CdS:Br (wurtzite, P63mc) with Br_S on 6.25% of the S sublattice, 1.2×10²¹ cm⁻³, periodic array of neutral dopants, at the undoped r2SCAN+rVV10 lattice, no spin-orbit coupling by DFT (r2SCAN) (remark: the same calculation in HSE06 missed its lab check) -> c-axis electron conductivity mass of the pristine host under equivalent rigid-band n-type doping 0.487 m_e, optical effective mass normal to c of the undoped host at the same electron density in the rigid-band approximation 0.519 m_e
C-substituted GaAlAs2 (P-4m2, 1.56% of As atoms replaced, dopant density 3.4×10²⁰ cm⁻³), ordered alloy, periodic array of neutral dopants, at the undoped r2SCAN lattice, no spin-orbit coupling by LAK on r2SCAN geometries (remark: the same calculation in HSE06 missed its lab check) -> optical mass for E ∥ c in the rigid-band model of the undoped crystal at matched hole density 0.482 m_e, optical mass m*_opt normal to c (undoped host, rigid bands, same hole concentration) 0.484 m_e